{"formula": "W5Ag3", "sg": "Immm", "case": "(100) surface, 8.3 Å film", "xc": "rev-vdW-DF2", "DOS within ~0.2 eV of EF [states/eV per atom]": 0.828}
{"formula": "FeCoPtNi", "sg": "R3m", "xc": "MACE-MPA-0 (machine-learned potential)", "remark": "doubtful: the cell is unstable against strain in DFT", "VRH shear modulus G [GPa]": 74.23, "Hill Young's modulus EH [GPa]": 197.0, "c11 [GPa]": 333.9, "c12 [GPa]": 143.0, "c13 [GPa]": 109.4, "c33 [GPa]": 321.5}
{"formula": "Ca4Cu3Al", "sg": "Pmm2", "case": "neutral vacant aluminum site (VAl), pure-element reservoirs, 32-atom supercell", "xc": "optB88-vdW", "ΔEf [eV]": 0.82}
{"formula": "PdAg2", "sg": "Pnma", "case": "(001) surface, 13.6 Å film", "xc": "r2SCAN", "electron work function [eV]": 4.53}
{"formula": "Mg2SnSiP4", "sg": "I-4", "case": "(100) surface, 14.5 Å film", "xc": "N12-SX", "electron affinity [eV]": 3.40}
{"formula": "rock-salt CdS", "sg": "Fm-3m", "case": "Ge substituting for Cd, 1 in 27", "xc": "r2SCAN+D3(BJ)", "remark": "doubtful", "substitution energy [eV]": 0.93}
{"formula": "(100)-oriented Ta5Co surface", "sg": "C2/m", "case": "4.8 Å thick", "xc": "PBEsol+SOC", "DOS within ~0.2 eV of EF [states/eV per atom]": 1.068, "highest spin moment of any atom [μB]": 0.979, "maximum absolute local orbital moment [μB]": 0.071}
{"formula": "(110)-oriented TiMoGe4 surface", "sg": "F222", "case": "6.4 Å thick", "xc": "HSE06", "electron work function [eV]": 4.44}
{"formula": "laitakarite (Bi4Se3)", "sg": "R-3m", "case": "Rh substituting for Bi (6-fold site), 1 in 16", "xc": "PBEsol+DMFT", "largest lasting magnetic moment of any d shell in the paramagnetic regime [μB]": 0.177, "max. d-shell μ_inst [μB]": 1.170}
{"formula": "KAlC2O6", "sg": "R-3", "xc": "r2SCAN+D4", "enthalpy of formation [eV/atom]": -2.13}
{"formula": "FeSi2", "sg": "Fm-3m", "case": "(110) surface, 9.4 Å film", "xc": "LDA", "DOS within ~0.2 eV of EF [states/eV per atom]": 0.745}
{"formula": "AlNbO4 (aluminium niobate)", "sg": "P2", "case": "phosphorus on the oxygen site (PO) (site 4 of 6), sublattice concentration 1/24", "xc": "SCAN+rVV10", "remark": "doubtful: differences from other cells or methods may come from unequal k-meshes, smearings or other settings", "highest spin moment of any atom [μB]": 0.348}